With rev-vdW-DF2//r²SCAN+rVV10, we obtain for the reaction Fe(CO)5 → Fe(CO)4* + CO (neutral ligand's displacement) on β-Si3N4(0001) with 6.0 surface NH2 and 6.0 surface NH species per square nanometre (1.50 nm² simulation cell) (remark: not checked against measurements) an energy barrier measured from the adsorbed state of 1.51 eV, a TS energy vs. separated reactants of 1.16 eV, a reverse reaction barrier relative to the adsorbed product state of 0.56 eV and an overall reaction barrier, maximum energy rise from any state to a subsequent state, including product desorption of 1.51 eV. With hybrid DFT (HSE06), we obtain for In at the Zr position (InZr) in m-O2Zr (charge +1, spin 1, about C1 symmetry, nucleus: In with 6 O at 2.08 to 2.34 Å, part of the defect, 2.21 Å from the atom with the most spin) (remark: a lower, rearranged state exists; the isotropic part lacks core polarization) an isotropic hyperfine coupling constant a_iso for ¹¹⁵In of -102 MHz and an anisotropic ¹¹⁵In hyperfine interaction constant b (A∥ = a + 2b) of 1.54 MHz. With DFT (r2SCAN), we obtain for an O atom (bonded to 3 In and 1 Zn; 3.43 Å from the defect) at an O vacancy (charge 0; the missing O was bonded to 2 In and 2 Zn; nearest metals In at 1.6 Å, In at 1.9 Å, Zn at 2.3 Å, Zn at 2.7 Å and Zn at 2.9 Å) in amorphous In-Ga-Zn-O (In:Ga:Zn = 5:1:6) (remark: such values missed their lab check; a learned potential made the glass; the sign means little, as η is near 1) a ¹⁷O quadrupole coupling constant (C_Q) of -1.83 MHz and an electric field gradient asymmetry parameter of 0.90. With rev-vdW-DF2, we obtain for the band of the O-H stretch of OH bonded to two Al (the higher in wavenumber of 2 such; 3 modes per cell) at the reacting site before the step Ru(dmbd)(CO)3 → Ru(dmbd)(CO)2* + CO (dmbd = 2,3-dimethylbutadiene) on hydroxyl-terminated α-Al2O3(0001) (15.3 μ-OH/nm²) (slab model with a cell area of 1.4 nm²) (remark: not checked against measurements) an integrated IR absorption intensity per cell, polarised along the surface normal of 31 km/mol. With DFT (r2SCAN), we obtain for Mg on In's site next to P on In's site in zinc-blende InP in F-43m (charge +1) (remark: such values missed their lab check, which had only other elements; one k-point can split like atoms by about 0.3 eV) an initial-state P 2p core-level shift ΔEB with respect to the perfect crystal for the atom at 4.1 Å from the defect centre of 1.13 eV, an initial-state P 2p core-level shift ΔEB with respect to the perfect crystal for the atom at 4.3 Å from the defect centre of -0.30 eV, an initial-state In 3d core-level shift ΔEB with respect to the perfect crystal for the atom at 4.6 Å from the defect centre of 0.44 eV and a ΔEB(In 3d) relative to the perfect crystal (initial state, mean of 3 atoms 5.5 Å from the defect centre) of 0.46 eV. Calculations on the complex formed by Li at the Al position and Ti at the Al position (LiAl–TiAl) in w-AlN (charge +1, spin 1, about C1 symmetry, nucleus: Li with 4 N at 1.91 to 2.28 Å, part of the defect, 2.16 Å from the atom with the most spin) with hybrid DFT (HSE06) (remark: the ground state is unsure) yield an atomic p spin population ρp (PAW sphere) of 0.008 electrons. Calculations on one impact of a neutral 35 eV Ar atom on freestanding monolayer h-BN (incident along the normal, aimed at a point 0.1 Å from the highest B atom, on a line that passes 0.10 Å from B at the top and 1.38 Å from N at the top, slab at 0 K, at the moment of the greatest force on the projectile) with PBEsol on r²SCAN geometries (remark: not checked against measurements; one trajectory, not a mean) yield an E_pot relative to the resting slab plus the isolated projectile of 16.34 eV. With HSE06 on r²SCAN geometries, we obtain for an O atom (bonded to 2 Ga; to 3 Ga without the defect; 1.44 Å from the defect) at interstitial H (charge +1; as a hydroxyl; nearest metals Ga at 2.3 Å, Ga at 2.6 Å, Ga at 2.8 Å, Ga at 2.8 Å and Ga at 2.8 Å) in non-crystalline In-Ga oxide of metal composition In:Ga = 1:5 (remark: such values missed their lab check; a learned potential made the glass; the sign means little, as η is near 1) a ¹⁷O quadrupole coupling constant (C_Q) of 5.46 MHz. Calculations on a B atom (in B2H5; bonded to 4 H and B) of the adsorbed product of the step B2H6 → H* + B2H5* (B2H6 dissociates at its B-H bond) on clean TiN(100) surface (at a coverage of 0.86/nm²) with RPBE ΔSCF on r²SCAN+rVV10 geometries (remark: not checked against measurements; the product may have lower forms) yield a B 1s binding energy shift with respect to B bound to 4 H and another B in gaseous B2H6 (adsorbate-free surface's work function added) of -4.50 eV. Calculations on an O atom (in CO; bonded to C; O-C 1.15 Å) of reacted Cr(CO)6 (split into C4CrO4 (on Rh) and 2 × CO (on Rh)) on pristine Rh(111) (at a coverage of 1.01/nm²) with PBEsol ΔSCF on r²SCAN+rVV10 geometries (remark: not checked against measurements; other products may be lower) yield an O 1s binding energy shift relative to O bonded to C in gas-phase Cr(CO)6 (work function of the adsorbate-free surface added) of -2.58 eV. With DFT-PBEsol, we obtain for one adsorbed Nb atom on an Al(111) substrate (remark: the same calculation in r2SCAN+rVV10 missed its lab check on metal adatoms; functionals disagree on its spin) an energy of adsorption from the free atom (negative for stable adsorption) of -4.518 eV. With ωB97M-V/SMD//B3LYP-D4 with no outer waters and a literature proton hydration energy, we obtain for the reduction half-reaction [GeF2(OH)2(H2O)2] + 2 e⁻ ⇌ [GeOF2]²⁻ + 3 H2O in aqueous solution (remark: this method missed its lab check; the method's mean absolute error on like measurements is 0.49 V) an E° vs SHE of -0.73 V. With LAK on r²SCAN geometries, we obtain for a Zn atom (bonded to 4 O; 3.54 Å from the defect) at an O vacancy (charge 0; the missing O was bonded to 1 Ga and 3 Zn; nearest metals Zn at 1.7 Å, Zn at 1.8 Å, Zn at 1.9 Å, Ga at 3.0 Å and Zn at 3.2 Å) in non-crystalline Ga-Zn oxide of metal composition Ga:Zn = 1:2 (remark: such values missed their lab check; a learned potential made the glass; includes a lasting rearrangement of the glass) a QCC C_Q for Zn-67 of -41.4 MHz. Calculations on the dissociation of adsorbed SiH3Cl into adsorbed SiH2Cl and H on Ni/Si-terminated NiSi(111) with 6.9 preadsorbed Cl atoms per nm² (periodic surface cell of 1.16 square nanometres) with RPBE//rev-vdW-DF2 (remark: any barrier to entering the layer is left out) yield an apparent activation barrier, referenced to the gas-phase reactant of 1.37 eV. With optB88-vdW//rev-vdW-DF2, we obtain for the reaction TiF2* → TiF* + F* on Al-terminated γ-TiAl(110) precovered with 17.5 Al per nm² (periodic surface cell of 1.37 square nanometres) (remark: the same calculation in rev-vdW-DF2 missed its lab check on clean surfaces' barriers) a reaction barrier measured from the adsorbed reactant of 0.55 eV, a reverse activation energy relative to the separately adsorbed products of 0.47 eV and a TS energy shift, covered minus clean surface, gas-referenced of -0.07 eV. With RPBE on PBEsol geometries, we obtain for sulfur interstitial at an edge dislocation with Burgers vector b = 1/2⟨111⟩ in cubic Nb in Im-3m (b = 1/2⟨111⟩, line direction ⟨112⟩, slip plane (110), defect spacing of 8.0 Å along the line) (remark: the same calculation in r2SCAN missed its lab check in other metals) a defect–dislocation interaction energy, with attraction counted as positive of 1.19 eV.